Formula & Case & Theory & Remark & Result \\
\hline
Nb3Fe on amorphous Al2O3 & - & r²SCAN & a learned potential made the glass & work function of the parted electrode 3.776 eV; unrelaxed work of separation 2.798 J/m² \\
Cu(111) on Li2O(110) (antifluorite structure) & - & r2SCAN+rVV10 & this method failed a lab check: a work of adhesion's change between two substrates & work of separation 1.11 J/m²; work of adhesion (at most twice the metal's surface energy) 1.11 J/m²; contact angle 114 degrees \\
crystalline W$_3$AlN$_4$ on an amorphous HfO$_2$ substrate, interfacial oxygen 4.5 nm⁻² & - & r²SCAN & a learned potential made the glass; this method failed its lab check & effective work function 4.525 eV \\
Zr$_2$N$_2$S(0001) with a Ti$_3$Al(0001) overlayer & - & r2SCAN+rVV10 & - & shortest distance across 1.96 Å; interface dipole 0.37 eV \\
K(110)/HfO$_2$($\bar{1}$11) (baddeleyite type) & - & r2SCAN+rVV10 & - & spacing 1.92 Å \\
YSi/ZnTe(001) Schottky contact & - & r²SCAN & - & interface energy -0.23 J/m² \\
thallium occupying germanium or silicon sites at the interface of silicon grown on (001)-oriented Si$_{0.75}$Ge$_{0.25}$ & incorporated dose: 1.66x10^14 at/cm2 & r²SCAN & the alloy is an ordered stand-in & energy relative to the main interface site (in place of Si, in the first atomic layer of Si0.75Ge0.25) 0.06 eV; energy relative to the main interface site (in place of Si, in the interior of Si) 0.13 eV \\
amorphous Ti$_{0.1}$Ge$_{0.9}$O$_2$/ML WS$_2$ & - & dielectric-dependent PBE0 & a learned potential made the glass; this method failed its lab check & calculated insulator gap 6.746 eV \\
PbZrO$_3$(011) with a SiTe$_2$(01$\bar{1}$1) overlayer & - & r2SCAN+rVV10 & - & shortest distance across 1.59 Å; interface dipole -0.27 eV \\
crystalline Pt$_3$W on an amorphous Al$_2$O$_3$ substrate, interfacial oxygen 7 nm⁻² & - & r2SCAN with HSE06 band edges & a learned potential made the glass; doubtful & hole barrier 2.078 eV \\
V(100)/Cu$_2$ZnSiTe$_4$(001) Schottky contact & - & r2SCAN+rVV10 with HSE06 band edges & this method failed a lab check: a barrier's change between two metals on one substrate & electron barrier 0.31 eV; hole barrier 0.57 eV \\
P6/mmm SrAg5(11-21) on I4/mcm Nb5Si3(101) & - & r2SCAN+rVV10 & - & work of separation 2.49 J/m²; shortest distance across 2.53 Å; contact potential -0.41 eV \\
C2/m NbSb2(20-1) on C2/c Ta2O5(100) & - & r2SCAN+rVV10 with HSE06 band edges & this method failed a lab check: a barrier's change between two metals on one substrate & electron barrier 0.94 eV; hole barrier 3.74 eV \\
CuAu(101)/fluorite-structured CdF$_2$(110) & - & r2SCAN+rVV10 & - & spacing 2.04 Å \\
c-BN(110) with a MoO$_3$(100) overlayer & - & r2SCAN+rVV10 & - & work of separation 0.53 J/m²; shortest distance across 1.56 Å; interface dipole -0.22 eV \\
ZnSnAs$_2$(100)/InP(100), fit 2 & - & r2SCAN+rVV10 with HSE06 band edges & not checked against measurements & valence offset (film less substrate) 0.54 eV; conduction offset (film less substrate) -0.20 eV \\